Computed values

Calculations on orthorhombic CoPd2Se2 in Ibam with DFT-r2SCAN yield a ΔEf of -0.25 eV per atom.

Calculations on orthorhombic Mn2GeS4 in Pnma with DFT-r2SCAN yield a magnetization M of 0.00 Bohr magnetons per atom.

With r2SCAN+D4, we obtain for monoclinic SiCH6Br2 in Cm a magnetization M of 0.00 Bohr magnetons per atom.

Calculations on orthorhombic Be2CoO3 in Cmc21 with r2SCAN+U yield a net magnetization of 0.00 T and an energy of the lowest non-ferromagnetic order relative to the ferromagnetic state of -2.8 meV per magnetic atom.